monoclinic PbSnSeTe (P2/m), V_Sn^× defect, relative to the pure elements, supercell of 32 atoms by r²SCAN → formation enthalpy 0.74 eV
orthorhombic intermetallic Ni6GaAl5 (Cmmm), V_Al^× defect (site 2 of 3), relative to the pure elements, supercell of 36 atoms by HSE (remark: doubtful: it includes the strain energy of another functional's geometry) → formation enthalpy 2.73 eV